compound  case  method  remark  result
H2 adsorbed on bare bixbyite In2O3(111)  coverage 0.56 per nm², intact  rev-vdW-DF2//r2SCAN+rVV10  -  ΔE_ads (negative means binding) -0.10 eV
H₂O₂/AlN(10-10), clean surface  coverage 1.08 per nm², intact  r2SCAN+rVV10  not checked against measurements; at best metastable, as a reacted form is lower in r2SCAN+rVV10  ΔE_ads (negative means binding) -1.88 eV
pyrrole adsorbed on Si(100)-(2×1), with one OH and one H on each dimer, and every OH on the same side of the row  coverage 0.85 per nm², intact  ωB97M-V//r2SCAN+rVV10  not checked against measurements  ΔE_ads (negative means binding) -0.62 eV
MoF6 adsorbed on Mo(110) precovered with 23.2 B per nm²  1.12 nm² cell  RPBE//rev-vdW-DF2  the same calculation in rev-vdW-DF2 missed its lab check on clean surfaces  binding energy to the surface (negative if bound) 0.13 eV
adsorbed SiF₄ on the Si₀.₅Ge₀.₅(100)-2×1 surface with singly H-terminated dimers (one H per dimer atom)  coverage 0.82 per nm², intact  r2SCAN+rVV10  not checked against measurements; one random arrangement of the alloy  ΔE_ads (negative means binding) -0.26 eV
acetylacetone (enol) adsorbed on amorphous SiO2 with 4.1 OH per nm²  coverage 0.69 per nm², intact  CCSD(T)-corrected RPA+rSE//r2SCAN+rVV10  this method missed its lab check; one small patch, and a learned potential made the glass; the surface is metastable, as it has a lower form  ΔE_ads (negative means binding) -1.03 eV
HBr adsorbate on a fluorinated α-Al₂O₃(0001) slab, 15.3 bridging F atoms/nm²  coverage 0.73 per nm², intact  r2SCAN+rVV10  not checked against measurements  ΔE_ads (negative means binding) -0.16 eV
ZnEt2 adsorbed on Ge(100)-(2×1), with one Cl on each dimer atom  coverage 0.78 per nm², intact  rev-vdW-DF2//r2SCAN+rVV10  not checked against measurements; at best metastable, as a reacted form is lower in r2SCAN+rVV10  ΔE_ads (negative means binding) -0.33 eV
MgCp2 adsorbed on chlorinated monoclinic HfO2(-111), with 2.3 terminal Cl and 6.9 bridging Cl per nm²  coverage 0.76 per nm², intact  HSE06-D3//r2SCAN+rVV10  not checked against measurements  ΔE_ads (negative means binding) -0.60 eV
B₂H₆ on hydroxylated h-La₂O₃(0001) (10.0 OH/nm²)  coverage 0.83 per nm², intact  rev-vdW-DF2//r2SCAN+rVV10  not checked against measurements; one of several forms of this termination; the surface is metastable, as it has a lower form; at best metastable, as a reacted form is lower in r2SCAN+rVV10  ΔE_ads (negative means binding) -0.33 eV
CH3CHCH2 adsorbed on Si-terminated NbSi2(10-12)  -  r2SCAN+rVV10//rev-vdW-DF2  the same calculation in rev-vdW-DF2 missed its lab check  binding energy to the surface (negative if bound) -1.27 eV; reaction energy of formation from gaseous CH₄ and gaseous H₂ 1.90 eV
PhSH adsorbed on bare Co(0001)  coverage 1.19 per nm², intact  rev-vdW-DF2  the same calculation in r2SCAN+rVV10 missed its lab check; at best metastable, as a reacted form is lower in r2SCAN+rVV10  ΔE_ads (negative means binding) -2.03 eV
adsorbed BCl₃ on Rh(111)  -  r2SCAN+rVV10//rev-vdW-DF2  the same calculation in rev-vdW-DF2 missed its lab check; the slab's lower magnetic state isn't used  binding energy to the surface (negative if bound) -1.76 eV; E_form (ref. HCl(g), BH₃(g), H₂(g)) -4.18 eV
adsorbed ZrCl₄ on the distorted bare c-TaN(100) surface  coverage 0.65 per nm², intact  vdW-DF2  the same calculation in r2SCAN+rVV10 missed its lab check; the clean slab has a lower form in this method; the thin slab distorts; the surface is metastable, as it has a lower form  ΔE_ads (negative means binding) -3.02 eV
atomic Cl adsorbed on β-Si3N4(0001) with 6.0 Si-H and 6.0 NH per nm²  coverage 0.67 per nm²  rev-vdW-DF2//r2SCAN+rVV10  not checked against measurements; the gap nearly closes, so it's sensitive to the cell and method  ΔE_ads (negative means binding) -1.41 eV; E_ads (vs. ½ Cl₂) 0.01 eV
benzaldehyde adsorbed on Ru(0001), with a full layer of H in fcc hollows  coverage 0.99 per nm², intact  r2SCAN+rVV10  not checked against measurements  ΔE_ads (negative means binding) -0.71 eV
TiCl₄/monolayer WS₂, freestanding  coverage 0.72 per nm², intact  rev-vdW-DF2//r2SCAN+rVV10  not checked against measurements  ΔE_ads (negative means binding) -0.40 eV
HBr on the wurtzite ZnO (10-10) surface, bare  coverage 0.75 per nm², intact  r2SCAN+rVV10  not checked against measurements; at best metastable, as a reacted form is lower in r2SCAN+rVV10  ΔE_ads (negative means binding) -0.64 eV
thiophene adsorbed on TiN(111), with a full layer of O in the places of the next N, and H on one O in three  coverage 1.08 per nm², intact  vdW-DF2  not checked against measurements; an idealized termination  ΔE_ads (negative means binding) -0.45 eV
CH3Br adsorbed on Si-terminated TiSi(210) (axes b < c < a)  -  optB88-vdW//rev-vdW-DF2  the same calculation in rev-vdW-DF2 missed its lab check  binding energy to the surface (negative if bound) -0.84 eV; E_form (ref. CH₄(g), HBr(g), H₂(g)) -0.11 eV
HfCl4 adsorbed on bare TiC(100)  coverage 0.82 per nm², intact  r2SCAN+rVV10  this method missed its lab check  ΔE_ads (negative means binding) -2.83 eV
O₂ on the hydroxylated (-111) facet of monoclinic-phase ZrO₂ bearing 4.5 bridging OH nm⁻²  coverage 0.75 per nm², intact  rev-vdW-DF2//r2SCAN+rVV10  not checked against measurements  ΔE_ads (negative means binding) -0.19 eV
Al(C2H5)2(acac) adsorbed on Al-terminated θ-CuAl2(001)  acac: acetylacetonate  optB88-vdW//rev-vdW-DF2  the same calculation in rev-vdW-DF2 missed its lab check  binding energy to the surface (negative if bound) -2.22 eV; ΔE_form (ref. Al(s), CH₄(g), H₂O(g), H₂(g)) 3.63 eV
CF₂ on GaN(0001) terminated by a 3:1 mix of NH₂ and NH₃ on the top Ga atoms  coverage 0.95 per nm², intact  HSE06-D3//r2SCAN+rVV10  not checked against measurements; the slab has an unscreened polarization field; at best metastable, as a reacted form is lower in r2SCAN+rVV10  ΔE_ads (negative means binding) -0.70 eV